First-principles data

[DFT (r2SCAN)] V_O near the a-Al2O3/bixbyite-In2O3(001) interface, in the bixbyite In2O3 region, d = 0.0 Å from interface 1 (remark: one site in one model; one charge is only metastable; the same calculation in HSE06 missed its lab check): E(+2/+1) − EV in bixbyite In2O3 = 1.76 eV